Formula	Case	Method	Remark	Molecular adsorption energy (negative if bound) [eV]
amorphous HfO$_{2}$ surface bearing 6.7 OH groups per nm²	HfCl4 adsorbed on a full inhibitor layer of pinacolborane (bound by HBpin + H* → BC6H12O2* + H2; 3.3 per nm²), less one molecule per cell,, A = 1.19 nm² per cell	r²SCAN+rVV10	not checked against measurements; it binds more strongly between the inhibitors; one patch of a glass that a learned potential made	-0.59